First-principles data

AuHfTi (P4/nmm, no. 129)
functional: SevenNet-0 (machine-learned potential)
remark: doubtful: it relaxed to a cell whose proportions differ from the given one's by over 8%
formation energy per atom: -0.3 eV per atom

Pt2Ti (I4/mmm, no. 139)
functional: DFT (r2SCAN)
formation energy per atom: -0.9 eV per atom

Au2Rb2Cs2HCl (P2/m, no. 10)
functional: AM05
remark: doubtful: it includes the strain energy of another functional's geometry
formation energy per atom: -0.5 eV per atom

CaZn2Si2 (P63/mmc)
functional: DFT (r2SCAN)
remark: doubtful: it includes the strain energy of another functional's geometry
formation energy per atom: -0.1 eV per atom

AlPtCaSr (R3m, no. 160)
functional: hybrid DFT (HSE06)
remark: doubtful: it includes the strain energy of another functional's geometry
formation energy per atom: -0.7 eV per atom

InNa2AsI6 (R3, no. 146)
functional: DFT (PBEsol)
formation energy per atom: -0.8 eV per atom

MgRh3Ca2 (R-3m, no. 166)
functional: DFT (PBEsol)
formation energy per atom: -0.4 eV per atom

LuPt2Al3 (P6/mmm)
functional: hybrid DFT (HSE06)
formation energy per atom: -1.1 eV per atom

Al2Mo3Ti3 (Pmm2, no. 25)
functional: MACE-MPA-0 (machine-learned potential)
formation energy per atom: -0.3 eV per atom

InTi3O (Cmmm, no. 65)
functional: r²SCAN+D3(BJ)
formation energy per atom: -1.3 eV per atom

Sn5Ge4C3 (P3m1, no. 156)
functional: PET-OMAD-S (machine-learned potential)
formation energy per atom: 0.5 eV per atom

Mg3NP (Pm-3m, no. 221)
functional: PET-MAD-S 1.6 (machine-learned potential)
formation energy per atom: -0.9 eV per atom

PbCs2H4 (I4/mmm, no. 139)
functional: DFT (PBEsol)
formation energy per atom: 0.0 eV per atom

AuBaSiGe2 (I4mm, no. 107)
functional: DFT-LDA
formation energy per atom: -0.5 eV per atom

ZnCd4STe4 (Cm, no. 8)
functional: DFT (PBEsol)
formation energy per atom: -0.4 eV per atom

PtSnSe4 (Imma, no. 74)
functional: MS0
remark: doubtful: it includes the strain energy of another functional's geometry
formation energy per atom: -0.4 eV per atom